Simulation summary

At the r2SCAN meta-GGA level, orthorhombic Nb3GaC (Cmcm) shows a ρ(300 K) for 8 nm × 8 nm wire (r2SCAN, SOC-corrected where applicable) of 50.9 μΩ·cm, a r2SCAN Drude scattering time τ of electrons at room temperature, including any SOC correction of 9.0 fs, a Ziman resistivity ρ_e-ph at T = 77 K (r²SCAN plus SOC correction, if any) of 6.24 μΩ·cm, an unscreened plasma frequency (r2SCAN, spin-orbit corrected where applicable) of 3.34 eV, a r2SCAN phonon-limited temperature coefficient of resistivity α at room temperature with any correction for spin-orbit coupling of 0.390 % per K and a maximum-to-minimum directional resistivity ratio from r2SCAN with any spin-orbit coupling correction of 2.26. At the r2SCAN meta-GGA level, monoclinic Sc3AsSe2 (C2/c) (spin-orbit: if heavy) shows a ρ(300 K) for 8 nm × 8 nm wire (r2SCAN, SOC-corrected where applicable) of 40.4 μΩ·cm. According to r2SCAN meta-GGA, hexagonal YZr3B8 (P6/mmm) (spin-orbit: if heavy) has a ρ(300 K) for 8 nm × 8 nm wire (r2SCAN, SOC-corrected where applicable) of 27.6 μΩ·cm. According to r2SCAN meta-GGA, hexagonal NiGe (P6_3/mmc) (spin-orbit: if heavy) has a ρ(300 K) for 8 nm × 8 nm wire (r2SCAN, SOC-corrected where applicable) of 23.0 μΩ·cm. At the r2SCAN meta-GGA level, Ca4YScN4 (P2/m) shows a ρ(300 K) for 8 nm × 8 nm wire (r2SCAN, SOC-corrected where applicable) of 26.8 μΩ·cm, a r2SCAN Drude scattering time τ of electrons at room temperature, including any SOC correction of 92.5 fs, a Ziman resistivity ρ_e-ph at T = 77 K (r²SCAN plus SOC correction, if any) of 0.78 μΩ·cm, an unscreened plasma frequency (r2SCAN, spin-orbit corrected where applicable) of 2.46 eV, a r2SCAN phonon-limited temperature coefficient of resistivity α at room temperature with any correction for spin-orbit coupling of 0.417 % per K and a maximum-to-minimum directional resistivity ratio from r2SCAN with any spin-orbit coupling correction of 98.88. At the r2SCAN meta-GGA level, NiCuBe2 (Fm-3m) (spin-orbit: if heavy) shows a ρ(300 K) for 8 nm × 8 nm wire (r2SCAN, SOC-corrected where applicable) of 12.2 μΩ·cm. According to r2SCAN meta-GGA, orthorhombic TiBeSi (Imma) (spin-orbit: if heavy) has a ρ(300 K) for 8 nm × 8 nm wire (r2SCAN, SOC-corrected where applicable) of 40.8 μΩ·cm. According to r2SCAN meta-GGA, tetragonal CsZn2P2 (I4/mmm) (spin-orbit: if heavy) has a ρ(300 K) for 8 nm × 8 nm wire (r2SCAN, SOC-corrected where applicable) of 37.5 μΩ·cm.